At the DFT (PBE) level, ZrSi₅N₈ (space group Pm, no. 6) (-2.4% (100) biaxial strain, out-of-plane dimension fixed) shows an avg. NN distance rNN of 1.737 Å, a shortest N–neighbor distance in the first coordination shell of 1.672 Å and a distance from N to its farthest first-shell neighbor of 1.811 Å.

According to PET-OMat-S (machine-learned potential), Pt₃Pd₃GeSi₂ (space group P6̄2m, no. 189) ((0001) biaxial strain, ε = +1.2%) has a cell volume per atom of 15.2 Å3/atom.

In the lab, unstrained Mg2Cu (Fddd) shows a band gap of 0 eV (metallic, no gap). At the r2SCAN meta-GGA level, Mg₂Cu (space group Fddd, no. 70) (-2% [010] uniaxial strain) shows a theoretical bandgap energy of 0.00 eV.

According to DFT (PBE), V₃C₂F (space group P4̄m2, no. 115) (+2.4% (001) biaxial strain, out-of-plane dimension fixed) (remark: doubtful) has an elastic strain energy of 13.97 meV atom⁻¹.

According to r2SCAN meta-GGA, Ru₂CoNi₂Si₁₀ (space group R3m, no. 160) (at 8 GPa) has an electronic density of states near the Fermi level (within about 0.4 eV) of 0.292 states/eV per atom.

According to DFT (PBE), G-phase Sc₆Ni₁₆Ge₇ has a cell volume per atom of 13.6 Å3/atom.

At the MACE-MPA-0 (machine-learned potential) level, ZnFeTe2 (space group Pmmm) (remark: doubtful) shows a cell volume per atom of 22.7 Å3/atom.

According to r2SCAN meta-GGA, Hf₂WMo₃N₆ (space group P3m1, no. 156) has a cell volume per atom of 10.6 Å3/atom.